Task: estimate the ωB97M-V/C-PCM//B3LYP-D4 result for the aqueous cleavage of the Si-O bond of Si-OH at a corner of the cube Si8O12, whose other corners bear H (a cluster model of SiO2) by HF (3 further explicit waters, etchant at 1 mol/L, associative path) (remark: this method missed its lab check; in ωB97M-V/SMD it lies below a neighboring minimum, so is no barrier from that side).
Answer: G(TS3, Si-O breaking) − ΣG(isolated reactants) at 25 °C 45.1 kJ/mol

Q: What does DLPNO-CCSD(T)/CBS//B3LYP-D4 plus ωB97M-V/SMD solvation give for aqueous-phase Si–Sb bond cleavage of SiF3–SbH2 by the OH⁻ anion (cluster model of Si doped with Sb) (3 further explicit waters, etchant at 1 mol/L, associative path) (remark: this method missed its lab check; in ωB97M-V/SMD it lies below a neighboring minimum, so is no barrier from that side)?
A: The ΔG‡ for H transfer via TS3 measured from the separated reactants at 25 °C is -47.9 kJ/mol.

Task: estimate the PBE0-D3(BJ)/SMD//B3LYP-D4 result for aqueous-phase Si–O bond scission by H3PO4 + H3O⁺ in the SiO2 model cluster SiF3-OSiH3 (3 further explicit waters, etchant at 1 mol/L, its parts already together, associative path) (remark: this method missed its lab check; no saddle was found, so a constrained structure stands in for it).
Answer: G(TS3, Si-O breaking) − ΣG(isolated reactants) at 25 °C 57.8 kJ/mol

Task: estimate the ωB97M-V/C-PCM//B3LYP-D4 result for Ge-Ge bond breaking by HF in aqueous germanium etching (cluster model Ge(OH)2F-GeH3) (3 further explicit waters, etchant at 1 mol/L, associative path) (remark: this method missed its lab check; in ωB97M-V/SMD it lies below a neighboring minimum, so is no barrier from that side).
Answer: G(TS3, 2 H transfers) − ΣG(isolated reactants) at 25 °C 168.9 kJ/mol

Q: What does ωB97M-V/C-PCM//B3LYP-D4 give for Ta-O cleavage by aqueous HO2⁻ (O-O bond preserved) in a TaO(OH)2-OTaO(OH)2 cluster representing Ta2O5 (3 further explicit waters, etchant at 1 mol/L, a path on which the metal first binds the new group) (remark: this method missed its lab check; in ωB97M-V/SMD it lies below a neighboring minimum, so is no barrier from that side; includes the metal's uptake of water; the metal may hold too few waters; forms with a further bridge, which can be much lower, were left out)?
A: The ΔG‡ for H transfer via TS3 measured from the separated reactants at 25 °C is -216.4 kJ/mol.

Task: estimate the PBE0-D3(BJ)/SMD//B3LYP-D4 result for aqueous OH⁻ attack on the Si-H bond of Si(SiH3)F2-H, a cluster model of silicon, in the presence of N(CH3)4⁺ (3 further explicit waters, etchant at 1 mol/L, its parts already together, associative path) (remark: this method missed its lab check; in ωB97M-V/SMD it lies below a neighboring minimum, so is no barrier from that side).
Answer: G(TS3, 2 H transfers) − ΣG(isolated reactants) at 25 °C -7.4 kJ/mol

Task: estimate the PBE0-D3(BJ)/SMD//B3LYP-D4 result for the aqueous cleavage of the Si-O bond of Si(OSiH3)3-OH (a cluster model of SiO2) by water (helped by H2PO4⁻) (3 further explicit waters, etchant at 1 mol/L, associative path) (remark: this method missed its lab check; in ωB97M-V/SMD it lies below a neighboring minimum, so is no barrier from that side).
Answer: ΔG‡ for H transfer via TS3 measured from the separated reactants at 25 °C 53.0 kJ/mol

Task: estimate the ωB97M-V/SMD//B3LYP-D4 result for the reaction SiF3-OGa(OH)2(H2O) + H2O assisted by H3PO4 (aqueous Si–O cleavage, Ga silicate cluster model) (3 further explicit waters, etchant at 1 mol/L, associative path) (remark: this method missed its lab check; the vibrations don't confirm a saddle; includes the metal's uptake of water; the metal may hold too few waters; forms with a further bridge, which can be much lower, were left out).
Answer: TS3 free energy vs. free reactants (H transfer with Si-O bond rupture, 25 °C) 9.8 kJ/mol

Q: What does ωB97M-V/C-PCM//B3LYP-D4 give for the aqueous cleavage of the Si-N bond of Si(NH2)F2-N(SiH3)2 (a cluster model of silicon nitride) by the HO2⁻ anion with its O-O bond intact (3 further explicit waters, etchant at 1 mol/L, associative path) (remark: this method missed its lab check; the vibrations don't confirm a saddle)?
A: The Gibbs free energy of TS3 (Si-O bond formation) relative to the separated reactants at 25 °C is 1.4 kJ/mol.

Task: estimate the ωB97M-V/C-PCM//B3LYP-D4 result for the aqueous reaction of H3PO4 with GeF3-NHGe(OH)3 (a model cluster for the oxidised surface of germanium nitride) that breaks the Ge–N bond (3 further explicit waters, etchant at 1 mol/L, associative path) (remark: this method missed its lab check; in ωB97M-V/SMD it lies below a neighboring minimum, so is no barrier from that side).
Answer: Gibbs free energy of TS3 (Ge-O bond formation) relative to the separated reactants at 25 °C -10.4 kJ/mol

Q: What does DLPNO-CCSD(T)/CBS//B3LYP-D4 plus ωB97M-V/SMD solvation give for HF2⁻-induced Si–Si cleavage of SiH(SiH3)2-SiH3 in water (cluster model for Si) (1 further explicit water, etchant at 1 mol/L, associative path) (remark: this method missed its lab check; in ωB97M-V/SMD it lies below a neighboring minimum, so is no barrier from that side; with so few waters the separated reactants lie too high, so the etchant seems too reactive)?
A: The ΔG‡ for H transfer via TS3 measured from the separated reactants at 25 °C is 110.5 kJ/mol.

Q: What does r2SCAN-D4/SMD//B3LYP-D4 give for the reaction of H3O⁺(aq) with the SiO2 model cluster Si(OH)3-OSi(OH)2F that hydrolyzes the Si–O bond (3 further explicit waters, etchant at 1 mol/L, associative path) (remark: this method missed its lab check; a structure keeps a stray imaginary mode; probably too high, as the hydronium must stay beside the bond)?
A: The TS3 free energy vs. free reactants (H transfer with Si-O bond rupture, 25 °C) is 81.6 kJ/mol.

Q: What does ωB97M-V/C-PCM//B3LYP-D4 give for the aqueous reaction of H3PO4 with WO2(OH)-NHWO2OH (a model cluster for the oxidised surface of tungsten nitride) that breaks the W–N bond (3 further explicit waters, etchant at 1 mol/L, a path on which the metal first binds the new group) (remark: this method missed its lab check; the vibrations don't confirm a saddle; includes the metal's uptake of water; the metal may hold too few waters; forms with a further bridge, which can be much lower, were left out)?
A: The G(TS3, W-N breaking) − ΣG(isolated reactants) at 25 °C is -61.7 kJ/mol.

Q: What does ωB97M-V/SMD//B3LYP-D4 give for the aqueous cleavage of the Si-N bond of Si(NH2)2F-NHSiH3 (a cluster model of silicon nitride) by OH⁻ (6 further explicit waters, etchant at 1 mol/L, associative path) (remark: this method missed its lab check; in ωB97M-V/SMD it lies below a neighboring minimum, so is no barrier from that side)?
A: The TS3 free energy vs. free reactants (H transfer with Si-N bond rupture, 25 °C) is 9.7 kJ/mol.

Task: estimate the ωB97M-V/SMD//B3LYP-D4 result for the W–O bond-breaking reaction in the etching of WO3 by aqueous HF2⁻ with NH4⁺, modeled by the WO2(OH)-OWO2OH cluster (3 further explicit waters, etchant at 1 mol/L, its parts already together, a path on which the metal first binds the new group) (remark: this method missed its lab check; the vibrations don't confirm a saddle; includes the metal's uptake of water; the metal may hold too few waters; forms with a further bridge, which can be much lower, were left out).
Answer: G(TS3, W-O breaking) − ΣG(isolated reactants) at 25 °C -51.4 kJ/mol

Task: estimate the r2SCAN-D4/SMD//B3LYP-D4 result for the aqueous cleavage of the Si-Ge bond of SiH2(GeH3)-GeH3 (a cluster model of SiGe) by HF (6 further explicit waters, etchant at 1 mol/L, associative path) (remark: this method missed its lab check; in ωB97M-V/SMD it lies below a neighboring minimum, so is no barrier from that side).
Answer: ΔG‡ for H transfer via TS3 measured from the separated reactants at 25 °C 85.7 kJ/mol